Computed values

clean Si(001) 2×1, reaction Si2H6(g) → Si2H5* + H* (dissociative adsorption; Si2H5 goes to the Ga atom and H to the Si atom) at the two atoms of one dimer (bare Si and bare Ga), 2.36 nm² supercell by RPBE//r²SCAN+rVV10 (remark: not checked against measurements; one fragment hasn't reached its own site; other bonds change too) => reaction energy (from the separated reactants to the product) 0.01 eV
gas-phase ion-pair formation e⁻ + SnH(OMe) → Sn(OMe)⁺ + H⁻ + e⁻ by r²SCAN-D4//ωB97X-D3(BJ) (remark: not checked against measurements) => thermochemical threshold energy at 0 K 8.41 eV
non-crystalline In–Ga–Zn oxide with [In]:[Ga]:[Zn] = 4:1:1, O atom (neighbours Ga at 1.82 Å (which has 4 O), Zn at 1.85 Å (4 O), In at 2.22 Å (4 O); 3.37 Å from the defect) at an O vacancy (charge 0; the missing O was bonded to 3 In and 1 Ga; nearest metals Ga at 1.5 Å, In at 1.8 Å, In at 2.3 Å, In at 2.8 Å and In at 3.8 Å) by HSE06 on r²SCAN geometries (remark: such values missed their lab check; a learned potential made the glass) => quadrupole coupling C_Q of ¹⁷O 5.94 MHz, field-gradient asymmetry η 0.30
amorphous HfO2 surface bearing 6.7 OH groups per nm², reaction O-H* + Hf(OtBu)4 → O-Hf(OtBu)3* + tBuOH (Hf(OtBu)4 = tetrakis(tert-butoxo)hafnium), surface cell area 2.39 nm² by r²SCAN+rVV10 (remark: one patch of a glass that a learned potential made) => H-O distance at the transition state (a bond that the reaction forms) 1.22 Å, Hf-O distance at the transition state (a bond that the reaction forms) 2.18 Å, O-H distance at the transition state (a bond that the reaction breaks) 1.21 Å, Hf-O distance at the transition state (a bond that the reaction breaks) 2.81 Å, lower bound on the transition state's imaginary frequency 642 cm-1, zero-point correction to the transition-state energy (relative to the separated reactants) 0.06 eV